Formula, Symmetry, System, Method, Result
CuCo3Au3In3, P3m1, -, v2-sregTM, density of states N(E) averaged over approximately E_F ± 0.2 eV 0.626 states/eV per atom; spin polarisation near the Fermi level -34.59 %; largest local magnetic moment (spin contribution) 1.596 Bohr magnetons
CdScPdNi, P-43m, -, PBEsol, formation enthalpy -0.47 eV per atom
In4N2PSb, Cm, -, r2SCAN+rVV10, mean atomic volume 22.4 Å3/atom
TlZnSbBr6, P312, on the lattice of TlCdSbBr6, PBEsol, harmonic average of the effective mass of holes over crystal directions 2.880 mₑ; Hill-averaged shear modulus G_H 5.76 GPa; VRH-averaged elastic modulus E 15.15 GPa; elastic tensor component C11 29.49 GPa; elastic tensor component C12 15.74 GPa
CuInCl4, C2/m, -, PBE0, computed minimum direct band gap 2.354 eV
KTmSe2, R-3m, -, PBEsol, mean atomic volume 27.9 Å3/atom
CsKNa2Te2, I-4m2, -, HSE06, computed band gap 2.75 eV
V2Sn3Se10, P-3m1, at 2 GPa, rVV10, computed band gap 0.00 eV
SrGeBr6, Fm-3m, -, PBEsol+D3(BJ)-ATM, mean atomic volume 39.5 Å3/atom
NaSc2BiO6, R3, -, DD-r2SCANH, computed minimum direct band gap 3.707 eV
AgCuIn, P-6m2, -, PBEsol, density of states N(E) averaged over approximately E_F ± 0.4 eV 0.233 states/eV per atom
Ti3Ag3Au, Cmmm, -2.4% biaxial strain in the (010) plane, PBEsol, longest Au–neighbour distance in the first coordination sphere 3.235 Å; lattice strain perpendicular to the (010) planes 3.328 %